| formula | system | theory | remark | result |
|---|---|---|---|---|
| clean Mo(110) | Mo atom (in C5MoO5; bonded to 5 C, and to 2 Mo of the surface) of the adsorbed product of the step Mo(CO)6 → Mo(CO)5* + CO*, θ = 0.89 nm⁻² | PBEsol ΔSCF on r2SCAN+rVV10 geometries | not checked against measurements; the product may have lower forms; less sure for a transition metal in a compound | vacuum-referenced Mo 3d5/2 binding-energy shift from Mo bonded to 6 C in gas-phase molybdenum hexacarbonyl (using the adsorbate-free surface's work function) -2.30 eV |
| (101) surface of α-cristobalite SiO₂ with a single-silanol density of 4.9 nm⁻² | Mo atom (in Cl3HMo; bonded to H and 3 Cl, and to O of the surface) of the adsorbed product of the step O-MoCl4* + AlHMe2 → O-MoHCl3* + AlMe2Cl (earlier: MoCl5 binds at O-H and loses Cl as HCl), θ = 0.61 nm⁻² | PBEsol ΔSCF on r2SCAN+rVV10 geometries | not checked against measurements; the product may have lower forms; less sure, as electrons probably drifted into a level that the hole pulls down; about the mean of a spin-split line; functionals disagree widely; less sure for a transition metal in a compound | core-level Mo 3d5/2 binding-energy shift (relative to Mo bonded to 6 C in gaseous hexacarbonylmolybdenum) 2.65 eV |